* HfRuGe (Pnma, No. 62): PET-OMat-S (machine-learned potential) compression modulus 174 GPa
* Ba$_{2}$RuMgN (P4/mmm, No. 123): r²SCAN compression modulus 52 GPa